DFT results

LaCu2Sn2 (space group P4/nmm)
functional: r2SCAN meta-GGA
reflectivity for light of wavelength 450 nm: 51 %
reflectivity for light of wavelength 550 nm: 52 %
reflectivity for light of wavelength 633 nm: 53 %
reflectivity for light of wavelength 650 nm: 54 %

Sc6PdPt5 (space group Cmmm)
functional: r2SCAN meta-GGA
reflectivity for light of wavelength 450 nm: 16 %
reflectivity for light of wavelength 550 nm: 54 %
reflectivity for light of wavelength 633 nm: 59 %
reflectivity for light of wavelength 650 nm: 62 %

LaMg5Rh2 (space group Immm)
functional: r2SCAN meta-GGA
reflectivity for light of wavelength 450 nm: 54 %
reflectivity for light of wavelength 550 nm: 60 %
reflectivity for light of wavelength 633 nm: 67 %
reflectivity for light of wavelength 650 nm: 69 %

CrFe6Ge (space group Pm-3)
functional: r2SCAN meta-GGA
reflectivity for light of wavelength 450 nm: 57 %
reflectivity for light of wavelength 550 nm: 61 %
reflectivity for light of wavelength 633 nm: 65 %
reflectivity for light of wavelength 650 nm: 65 %

Ca4RhAg (space group P4/mmm)
functional: r2SCAN meta-GGA
reflectivity for light of wavelength 450 nm: 57 %
reflectivity for light of wavelength 550 nm: 60 %
reflectivity for light of wavelength 633 nm: 68 %
reflectivity for light of wavelength 650 nm: 68 %

MgZrIr (space group Pnma)
functional: r2SCAN meta-GGA
reflectivity for light of wavelength 450 nm: 47 %
reflectivity for light of wavelength 550 nm: 51 %
reflectivity for light of wavelength 633 nm: 49 %
reflectivity for light of wavelength 650 nm: 50 %

BaIrInSn (space group R3m)
functional: r2SCAN meta-GGA
reflectivity for light of wavelength 450 nm: 37 %
reflectivity for light of wavelength 550 nm: 50 %
reflectivity for light of wavelength 633 nm: 57 %
reflectivity for light of wavelength 650 nm: 58 %

ZrTa5Nb6 (space group Immm)
functional: r2SCAN meta-GGA
reflectivity for light of wavelength 450 nm: 48 %
reflectivity for light of wavelength 550 nm: 43 %
reflectivity for light of wavelength 633 nm: 56 %
reflectivity for light of wavelength 650 nm: 60 %

NiPd2As4 (space group C2/m)
functional: r2SCAN meta-GGA
reflectivity for light of wavelength 450 nm: 56 %
reflectivity for light of wavelength 550 nm: 61 %
reflectivity for light of wavelength 633 nm: 65 %
reflectivity for light of wavelength 650 nm: 64 %

WRh5Pt2 (space group I4/mmm)
functional: r2SCAN meta-GGA
reflectivity for light of wavelength 450 nm: 69 %
reflectivity for light of wavelength 550 nm: 72 %
reflectivity for light of wavelength 633 nm: 73 %
reflectivity for light of wavelength 650 nm: 73 %

BaRh6Ge3Si (space group P-6m2)
functional: r2SCAN meta-GGA
reflectivity for light of wavelength 450 nm: 49 %
reflectivity for light of wavelength 550 nm: 54 %
reflectivity for light of wavelength 633 nm: 57 %
reflectivity for light of wavelength 650 nm: 57 %

Hf6Si2B (space group P-62m)
functional: r2SCAN meta-GGA
reflectivity for light of wavelength 450 nm: 50 %
reflectivity for light of wavelength 550 nm: 58 %
reflectivity for light of wavelength 633 nm: 57 %
reflectivity for light of wavelength 650 nm: 56 %

Pa3Ni4Si4 (space group Immm)
functional: r2SCAN meta-GGA
reflectivity for light of wavelength 450 nm: 45 %
reflectivity for light of wavelength 550 nm: 54 %
reflectivity for light of wavelength 633 nm: 54 %
reflectivity for light of wavelength 650 nm: 54 %

LiScMgPt (space group F-43m)
functional: r2SCAN meta-GGA
reflectivity for light of wavelength 450 nm: 41 %
reflectivity for light of wavelength 550 nm: 52 %
reflectivity for light of wavelength 633 nm: 42 %
reflectivity for light of wavelength 650 nm: 36 %

Fe5CoRh2 (space group I4/mmm)
functional: r2SCAN meta-GGA
reflectivity for light of wavelength 450 nm: 58 %
reflectivity for light of wavelength 550 nm: 56 %
reflectivity for light of wavelength 633 nm: 53 %
reflectivity for light of wavelength 650 nm: 53 %

Rh2PtIn (space group I4/mmm)
functional: r2SCAN meta-GGA
reflectivity for light of wavelength 450 nm: 60 %
reflectivity for light of wavelength 550 nm: 65 %
reflectivity for light of wavelength 633 nm: 66 %
reflectivity for light of wavelength 650 nm: 65 %

Y2Ru2Ga2C (space group C2/m)
functional: r2SCAN meta-GGA
reflectivity for light of wavelength 450 nm: 47 %
reflectivity for light of wavelength 550 nm: 49 %
reflectivity for light of wavelength 633 nm: 51 %
reflectivity for light of wavelength 650 nm: 51 %

WMnRh2 (space group P4/mmm)
functional: r2SCAN meta-GGA
reflectivity for light of wavelength 450 nm: 62 %
reflectivity for light of wavelength 550 nm: 63 %
reflectivity for light of wavelength 633 nm: 62 %
reflectivity for light of wavelength 650 nm: 61 %

Ni2IrCu2Zn2 (space group C2/m)
functional: r2SCAN meta-GGA
reflectivity for light of wavelength 450 nm: 61 %
reflectivity for light of wavelength 550 nm: 62 %
reflectivity for light of wavelength 633 nm: 66 %
reflectivity for light of wavelength 650 nm: 66 %

Sr2AgSn2 (space group C2/m)
functional: r2SCAN meta-GGA
reflectivity for light of wavelength 450 nm: 49 %
reflectivity for light of wavelength 550 nm: 46 %
reflectivity for light of wavelength 633 nm: 45 %
reflectivity for light of wavelength 650 nm: 45 %

Ba4Pd3 (space group I-43d)
functional: r2SCAN meta-GGA
reflectivity for light of wavelength 450 nm: 46 %
reflectivity for light of wavelength 550 nm: 35 %
reflectivity for light of wavelength 633 nm: 43 %
reflectivity for light of wavelength 650 nm: 44 %

SrCaCuGe3 (space group Fmmm)
functional: r2SCAN meta-GGA
reflectivity for light of wavelength 450 nm: 47 %
reflectivity for light of wavelength 550 nm: 45 %
reflectivity for light of wavelength 633 nm: 43 %
reflectivity for light of wavelength 650 nm: 42 %

La2Pd4CuAs3 (space group P-4m2)
functional: r2SCAN meta-GGA
reflectivity for light of wavelength 450 nm: 44 %
reflectivity for light of wavelength 550 nm: 45 %
reflectivity for light of wavelength 633 nm: 44 %
reflectivity for light of wavelength 650 nm: 45 %

BaAu2Ge2 (space group P4/nmm)
functional: r2SCAN meta-GGA
reflectivity for light of wavelength 450 nm: 46 %
reflectivity for light of wavelength 550 nm: 50 %
reflectivity for light of wavelength 633 nm: 53 %
reflectivity for light of wavelength 650 nm: 55 %